Calculated properties

We ran ωB97M-V//ωB97X-D3(BJ) on the gas-phase dissociation Te(SiMe3)⁻ → Te⁻ + SiMe3 (remark: not checked against measurements) and found that its dissociation energy at 0 K is 3.19 eV.
We ran DD-PBE0 on one N atom replacing one O atom in amorphous In-Ga oxide (In:Ga atomic ratio 1:5) (O site, d(O–Ga) = 1.91, 2.06, 2.07 Å and d(O–In) = 2.33 Å in the defect-free cell) (remark: a learned potential made the glass; not checked against measurements, and a related check on crystals missed; one site in one model) and found that its transition level below conduction band (+1/-1) is 2.14 eV and its transition level above valence band (+1/-1) is 2.24 eV.